neutral K atom interacting with a neutral Ir atom in vacuum, lowest-energy electronic solution found, vs. two non-interacting atoms by scalar-relativistic MP2 (remark: not checked against measurements; lacks spin-orbit coupling, which matters here; far from CCSD(T), as second order isn't enough) -> potential energy of interaction with the atoms 1.5 Å apart 11.27 eV, potential energy of interaction with the atoms 1.6 Å apart 6.076 eV
ordered Hf0.5Zr0.5O2 (Cmmm), Na_Zr by r2SCAN meta-GGA -> Bader charge of the Na atom in charge state -1 0.87 e, Bader charge of the Na atom in charge state -3 0.87 e
otherwise Cl-covered Si(001)-2×1, reaction H2S(g) → SH* + H* (dissociative adsorption) at the two atoms of one dimer (bare Si and bare Si), 2.36 nm² cell by r²SCAN+rVV10 (remark: not checked against measurements) -> E_ads before reaction (negative = bound) -1.17 eV, E(product) − E(separated reactants) -2.81 eV
clean Ru(0001), reaction Hf(NMe2)4 → C8H23HfN4* + H* (by C-H scission; Hf(NMe2)4 = tetrakis(dimethylamido)hafnium) at a full inhibitor layer of bis(dimethylamino)dimethylsilane (bound by SiMe2(NMe2)2 → SiC6H17N2* + ½ H2; 1.9 per nm²), less one molecule per cell,, simulation cell cross-section 1.57 nm² by optB88-vdW//r²SCAN+rVV10 (remark: not checked against measurements; an unconfirmed saddle) -> transition-state level, with the zero of energy at the separated reactants -0.40 eV, activation energy from the adsorbed state 0.95 eV, ΔETS, inhibited minus uninhibited surface, each at its best site 2.32 eV
gas-phase reaction ZrCp2(OMe)2 → ZrCp2(OMe) + OMe by PBE0-D3(BJ) -> Zr-O bond length to the leaving ligand in the reactant 1.948 Å, total Mayer-Wiberg bond order to the leaving ligand 0.94, relaxed force constant of the cleaved bond, before cleavage 277 N/m, net Bader charge on the leaving group in the reactant -0.66 e, bond snapping energy (electronic, unrelaxed fragments) 435 kJ/mol
the gas-phase dissociative electron attachment e⁻ + AlMe2(OiPr) → AlMe2⁻ + OiPr by CCSD(T)//ωB97X-D3(BJ) (remark: not checked against measurements) -> thermochemical onset at 0 K 4.20 eV
SiMeCl3 adsorbed on hydroxylated monoclinic HfO2(-111), with 2.3 terminal OH and 2.3 bridging OH per nm², adsorbed without dissociation, 0.76/nm² by r²SCAN+rVV10 (remark: not checked against measurements; at best metastable, as a reacted form is lower in r2SCAN+rVV10) -> E_ads (negative for stable adsorption) -1.34 eV
aqueous-phase [TaF2(OH)4]−, octahedral coordination, spin singlet by ωB97M-V/SMD//B3LYP-D4 with no outer waters -> lowest Ta–F WBI 0.59, max. WBI(Ta–F) 0.62, minimum tantalum–hydroxide Wiberg bond index 0.76, max Wiberg BO for Ta–hydroxo bonds 0.84
gas-phase reaction ZrCp(NMe2)3 + HF → ZrCpF(NMe2)2 + HNMe2 by r²SCAN-D4//PBE0-D3(BJ) (remark: not checked against measurements; the reactants first form a complex; the barrier from the reactants' complex may be much higher) -> single-step enthalpy barrier at 298 K from separated reactants -63.3 kJ/mol
vapor-phase conversion of HfI4 and Al(CH3)2Cl into HfClI3 and Al(CH3)2I by exchange of ligands by PW6B95-D3(BJ)//ωB97X-D3(BJ) (remark: not checked against measurements) -> 298 K reaction enthalpy 0.0 kJ/mol
a-Al2O3, reaction Al-O + NH3 → Al-NH2 + H-O of one molecule with one Al-O bond, one typical site: 1.91 Å bond, attacked Al with 5 O neighbors, leaving O with 4 Al neighbors, angles to the bond 91°, 92° and 156° by PBE0-D3(BJ) on r²SCAN+rVV10 geometries (remark: not checked against measurements; a learned potential made the glass; other bonds change too; the search is unsure in glasses with a metal; the starting state may be no true minimum) -> relative energy ΔE of the reactant complex (free gas + empty glass = 0) 0.58 eV
amorphous In-Ga oxide (In:Ga = 1:1), O atom (bonded to 3 Ga at 1.82 to 2.05 Å), defect-free, quenched sample 3 by r2SCAN meta-GGA (remark: such values missed their lab check; a learned potential made the glass) -> NQCC C_Q for ¹⁷O 4.56 MHz, EFG asymmetry parameter η 0.65